transition-state theory on RPBE//r²SCAN+rVV10 predicts that the etch step (*Si)2(*SiF)Si• + SF6(g) → (*Si)2(*SiF)SiF + SF5(g) (the dangling bond taking F from SF6) on Si(100)-(2×1) slab fully F-capped at the dimers, one F per dimer atom (in-plane supercell area: 1.18 nm2) (remark: r2SCAN+rVV10 missed its lab check on barriers; semilocal DFT tends to lower or remove radicals' barriers) has a log10 of the rate per vacant site in s⁻¹ for barrier crossing from the gas phase, 1 Torr and 25 °C of -2.9, a log10 of the rate per vacant site in s⁻¹ for barrier crossing from the gas phase, 1 Torr and 250 °C of -0.1 and a log10 of the rate per vacant site in s⁻¹ for barrier crossing from the gas phase, 1 Torr and 600 °C of 1.6.

transition-state theory on rev-vdW-DF2//r²SCAN+rVV10 predicts that the reaction O-H* + SiH3(NSi2H6) → O-SiH3* + disilazane (first ligand exchange) on α-cristobalite SiO2(101) terminated by 4.9 non-geminal single silanol groups per nm² (1.63 nm² simulation cell) (remark: r2SCAN+rVV10 missed its lab check on barriers) has a log₁₀ of the rate of crossing the barrier from the gas, per free site, in s⁻¹, at p = 1 Torr and T = 100 °C of -4.1, a log₁₀ of the rate of crossing the barrier from the gas, per free site, in s⁻¹, at p = 1 Torr and T = 200 °C of -3.3, a log₁₀ of the rate of crossing the barrier from the gas, per free site, in s⁻¹, at p = 1 Torr and T = 300 °C of -2.8, a log₁₀ of the rate of crossing the barrier from the gas, per free site, in s⁻¹, at p = 1 Torr and T = 400 °C of -2.4, a log10 of the surface reaction rate constant in s⁻¹, starting from the adsorbed state, at 100 °C of 1.6 and a log10 of the surface reaction rate constant in s⁻¹, starting from the adsorbed state, at 200 °C of 3.6.